First-principles data

According to r2SCAN, PdNi3Si4 in Amm2 has a total EPC strength λ of 0.268 and an electron mean free path λ (300 K) of 12.15 nm.

According to PBEsol, Eu4PtPd in C2/m has a density of states within about 0.2 eV of the Fermi energy of 3.340 states/eV per atom, a spin polarization near the Fermi level of 92.51 %, a G_H of 9.23 GPa, a Young's modulus (Voigt–Reuss–Hill average) of 24.34 GPa, a largest atomic spin magnetic moment of 6.765 Bohr magnetons and a VRH Poisson's ratio of 0.318.

At the r2SCAN level, MgAg2SnS4 in P-42m shows a hole conductivity effective mass (directional harmonic mean) of 0.483 m0.

At the MACE-MPA-0 (machine-learned potential) level, Rb2GaScO4 in P2/m (remark: without LO-TO splitting) shows a top zone-centre optical mode of 511 cm⁻¹.

At the HISS level, AcAgOSe in P4/nmm (+1.5% biaxial strain in the (110) plane) shows a theoretical energy gap of 2.34 eV.

According to GW (G0W0@HSE06), Ruddlesden-Popper Ba2SnO4 in I4/mmm (+1.5% uniaxial strain along [100]) has a theoretical energy gap of 4.91 eV.

According to HSE06, Mg2HfO4 in Imma has a theoretical minimum direct band gap of 5.963 eV.

According to r2SCAN, MgYAu2Cd2 in P-3m1 (under biaxial strain of +1.5% in the (0001) plane) has a min. optical phonon freq. at Γ (imag. as negative) of 48.27 cm⁻¹.